When La/Sc co-doped CaTiO3 perovskite (1 La replacing Ca and 1 Sc replacing Ti per 8 f.u.) (one quasi-random cell, stress-free, space group P1, pseudocubic axes a ≤ b ≤ c) is calculated with DFT (LDA) (remark: not checked against measurements; the perovskite cell's tilts and polarity may come from its cation order), the average bond angle at anions shared by neighboring octahedra is 152.8 degrees and the maximum absolute deviation of the lattice angles α, β, γ from 90° is 1.2 degrees.
We ran DFT (LDA) on perovskite CaTiO3 with 2 Nd for Ca and 1 Ca vacancy in 8 formula units (lowest arrangement found, stress-free, space group Pmm2, pseudocubic axes a ≤ b ≤ c) (remark: not checked against measurements; the perovskite cell's tilts and polarity may come from its cation order) and found that its average bond angle at anions shared by neighboring octahedra is 154.6 degrees.
We ran DFT-PBEsol on La/Na-substituted CaTiO3 in the perovskite structure (1 Ca-site La and 1 Ca-site Na per 8 f.u.) (lowest arrangement found, stress-free, space group Pm, pseudocubic axes a ≤ b ≤ c) (remark: not checked against measurements; the perovskite cell's tilts and polarity may come from its cation order) and found that its average bond angle at anions shared by neighboring octahedra is 155.2 degrees and its maximum absolute deviation of the lattice angles α, β, γ from 90° is 0.7 degrees.
We ran r²SCAN+rVV10 on Ruddlesden-Popper Sr5Sn4O13 (stress-free, space group Cmc21, the ideal Ruddlesden-Popper cell's axes a ≤ b) (remark: not checked against measurements) and found that its average bond angle at anions shared by neighboring octahedra is 159.2 degrees and its maximum absolute deviation of the lattice angles α, β, γ from 90° is 0.1 degrees.